Q: What does DFT-PBEsol give for Y3GeTe2 (P-3m1) (remark: without LO-TO splitting)?
A: The highest optical phonon frequency at Γ is 198 cm^-1.

Task: estimate the DFT (r2SCAN) result for AuCs4IBrCl (P2/m).
Answer: ρ_calc 4.069 g/cm3, mean nearest-neighbour distance 3.601 Å, lattice constant a 8.983 Å, length of lattice vector b 5.181 Å, c-axis lattice parameter 9.022 Å and conventional-cell β 109.3 deg

Q: What does DFT (r2SCAN) give for half-Heusler MgNaP (F-43m)?
A: The atomic volume is 21.0 Å3/atom.

Q: What does DFT (r2SCAN) give for SrZn2In (F-43m)?
A: The ρ_calc is 6.008 g/cm3, the mean nearest-neighbour distance is 3.104 Å, the lattice constant a is 7.168 Å and the average nearest-neighbor distance at the 8-coordinate Zn site is 3.104 Å.

Q: What does HSE12s give for AuIn4Sb5 (Imm2)?
A: The calculated bandgap is 0.00 eV.

Task: estimate the hybrid DFT (HSE06) result for In2MnZnF6 (Fm-3m) (+1% biaxial strain in the (110) plane).
Answer: net magnetization 0.50 μB/atom

Task: estimate the hybrid DFT (HSE06) result for GaZn2InSr (Imm2).
Answer: electronic density of states near the Fermi level (within about 0.2 eV) 0.323 states/eV per atom

Task: estimate the hybrid DFT (HSE06) result for CuTlTe2 (I-42d).
Answer: atomic volume 31.5 Å3/atom

Q: What does hybrid DFT (HSE06) give for CdCN2 (R-3m)?
A: The calculated bandgap is 3.63 eV.

Task: estimate the r2SCAN+D4 result for Ag3SO4F (P-43m).
Answer: calculated minimum direct band gap 2.282 eV

Task: estimate the DFT-PBEsol result for SbAsN6 (R3) (+1.5% uniaxial strain along [11-20], other dimensions held).
Answer: elastic strain energy 1.060 meV/atom and uniaxial normal stress (compression negative) 1.872 GPa

Task: estimate the DFT (LDA) result for Ge4Si (I4/mmm).
Answer: ΔH_f 0.36 eV per atom